SiSn [Pmm2, no. 25], neutral Si vacancy defect (site 6 of 6), 24-atom cell, Si-rich growth conditions by DFT (r2SCAN) -> E_f 3.00 eV
CoMnO3 [R-3, no. 148], neutral Mn self-interstitial, 40-atom simulation cell by DFT-PBEsol -> average DOS within approximately ±0.4 eV of the Fermi level 0.574 states/eV per atom, spin polarisation near the Fermi level 65.52 %, net spin magnetization integrated over the cell 4.999 Bohr magnetons, maximum site-projected spin moment 2.431 Bohr magnetons
Al6Nb2Rh3W [Cmmm, no. 65] by DFT (r2SCAN) -> cell volume per atom 14.7 Å³/atom
Nb2Ni3Rh3 [Pmmm, no. 47], neutral interstitial O, 32-atom simulation cell by HSE03 -> average DOS within approximately ±0.4 eV of the Fermi level 0.425 states/eV per atom
NbS5TeW2, neutral W vacancy defect (next to 4 S and 2 Te) in a sheet, supercell size: 27 atoms, reference: pure elements by hybrid DFT (HSE06) (remark: doubtful: it includes the strain energy of another functional's geometry) -> E_f 5.07 eV
Ca8In2Pt [C2/m, no. 12] by hybrid DFT (HSE06) -> computed Eg 0.00 eV
SnZr2 [Pnma, no. 62] by LAK -> average DOS within approximately ±0.4 eV of the Fermi level 0.770 states/eV per atom
aluminium monoxycarbide (Al2CO) [R-3m, no. 166], Al-site Ge (next to 6 C), 1 out of 16 by PET-OMAD-S (machine-learned potential) -> substitution energy E_sub 2.60 eV